zinc(II) chloride (ZnCl2) in P4_2/nmc, 2D slab, 1-layer
functional: HSE06@PBE
theoretical Eg: 5.80 eV

marcasite-type iron diphosphide in Pnnm, (010) slab, film 8.5 angstroms in thickness
functional: r2SCAN+rVV10
remark: doubtful: it includes the strain energy of another functional's geometry
surface energy γ: 2.12 J m⁻²

ordered In0.75Al0.125Ga0.125Se in P-42m
functional: HSE06
remark: doubtful: it includes the strain energy of another functional's geometry
excess enthalpy over a mechanical mixture of I-42m In3GaSe4 and I-42m In3AlSe4: 0.032 meV per atom

TaNb in Pm-3m, (110) surface, 13.9 Å film
functional: RPBE
theoretical Eg: 0.00 eV

CuMg6Sb in Amm2, substitutional Cd on the Mg site (Cd_Mg) (next to 2 Cu and 10 Mg), 4.17% Cd-doped
functional: PBEsol
density of states within about 0.4 eV of the Fermi energy: 0.344 states/eV per atom

AuCuSn2 in P-3m1
functional: PBEsol
remark: without LO-TO splitting
maximum zone-center phonon frequency (no LO-TO splitting): 213 1/cm

ordered In0.125Ga0.375Al0.5P0.75As0.25 in Pm
functional: PET-OMat-S+D3(BJ) (machine-learned potential)
ΔEf: -0.42 eV per atom

ordered Zr0.2Ti0.8N in I4/m, (001) slab, film 8.6 angstroms in thickness
functional: PBEsol
electron work function: 2.70 eV

Cu2SrSb2 in P4/nmm, (100) slab, film 9.1 angstroms in thickness
functional: r2SCAN
density of states within about 0.2 eV of the Fermi energy: 0.420 states/eV per atom

PbSnCs2I6 in P4/mmm
functional: PBEsol
excess enthalpy over a mechanical mixture of Pm-3m CsSnI3 and Pm-3m CsPbI3: 0.841 meV per atom

CuSr2AsO6 in Fm-3m, substitutional Sn on the As site (Sn_As), 1 of 4 replaced
functional: r2SCAN
remark: doubtful: it includes the strain energy of another functional's geometry
substitution energy E_sub: 0.20 eV

ordered Zr0.5Ti0.5GeSi in C2, (100) slab, film 4.4 angstroms in thickness
functional: PBEsol
electron work function: 4.16 eV

anatase (titanium(IV) oxide), (110) slab, film 12.0 angstroms in thickness
functional: PBEsol
VBM depth below vacuum: 6.80 eV
lab value: TiO2 (anatase, I41/amd): ionisation energy 7.3 eV (valence band maximum relative to vacuum)

2H-carborundum, (10-10) slab, H-terminated 5.4 Å slab
functional: HSE06@PBE
VBM depth below vacuum: 5.69 eV

B2 ScCd in Pm-3m, (110) surface, 7.4 Å film
functional: PBEsol
density of states within about 0.2 eV of the Fermi energy: 1.277 states/eV per atom

Sr5Si2Se in P4/mmm, neutral Si vacancy, 32-atom cell, from the pure elements
functional: AM05
remark: doubtful: it includes the strain energy of another functional's geometry
formation energy E_f: 0.95 eV